Calculated properties

PBEsol run on Ba1 Ca1 S3 Sr1 (space group C2/m) finished: heat of formation = -2.16 eV atom⁻¹
HSE06 run on Cu2 Pt1 Rh1 (space group Cmmm) finished: heat of formation = 0.02 eV atom⁻¹